Simulation summary

1. alpha-YbH2, (110) facet, 5.9 Å film: PBEsol (remark: 4f levels left out) valence band maximum below the vacuum level 4.44 eV
2. CuPt-ordered InAlP2 in R3m, (11-20) surface, 8.1 Å film: PBE valence band maximum below the vacuum level 5.53 eV
3. ordered Cd0.4Zn0.6S0.8Se0.2 in R3m, (11-20) facet, 7.9 Å film: HSE06 valence band maximum below the vacuum level 6.60 eV
4. ZrO2, (100) film, about 10 Å thick: revPBE valence band maximum below the vacuum level 7.01 eV
5. Mg3ZnO4 in P4/mmm, (110) surface, 8.5 Å film: r²SCAN valence band maximum below the vacuum level 4.96 eV
6. indium aluminum phosphide (InAl2P3), (010) film, about 12 Å thick ({110} on the underlying cubic axes), with N for the outermost P: PBE+D3(BJ) valence band maximum below the vacuum level 4.81 eV
7. wurtzite GaP, (10-10) facet, 13.2 Å film: PBEsol valence band maximum below the vacuum level 5.28 eV; vs observed: GaP (F-43m): ionisation energy = 5.83 eV (photothreshold)
8. MgSn2O5 in Cmcm, (001) surface, 5.1 Å film: PBE+D3(BJ) valence band maximum below the vacuum level 5.69 eV
9. diamond (C), (110) facet, 3.8 Å film, hydrogen-capped: HSE06@PBE valence band maximum below the vacuum level 4.50 eV
10. tetragonal rutile SnO2, (100) facet, 14.5 Å film: HSE06@PBE valence band maximum below the vacuum level 9.39 eV; vs observed: SnO2 (P42/mnm): ionisation energy = 8.6 eV
11. MoSSe in P63mc, sheet, 3 layers: LDA (remark: doubtful) valence band maximum below the vacuum level 3.81 eV
12. rock-salt ScN in Fm-3m, (001) surface, 6.8 Å film: rev-vdW-DF2 valence band maximum below the vacuum level 3.76 eV
13. sodium iodide (NaI) in Fm-3m, (110) facet, 11.3 Å film: HSE06 valence band maximum below the vacuum level 6.30 eV; vs observed: NaI (Fm-3m): ionisation energy = 7.26 eV (photoelectric threshold)
14. clausthalite (PbSe), (110) facet, 17.5 Å film: PBE valence band maximum below the vacuum level 4.62 eV
15. Ga2AlPAs2 in P3m1, (11-20) facet, 6.0 Å film: PBE0@PBE valence band maximum below the vacuum level 6.03 eV
16. magnesium lead tin sulfide (MgPb4SnS6) in P2/m, (110) facet, 3.6 Å film: PBEsol valence band maximum below the vacuum level 3.88 eV